Simulation summary

Pt2GeSi2 [P63/mmc, no. 194]
functional: DFT (r2SCAN)
energy of formation: -0.51 eV/atom

Ca5Au4Mg [P4/mmm, no. 123], -1.2% uniaxial strain along [001]
functional: SOGGA
volume: 23.9 Å³/atom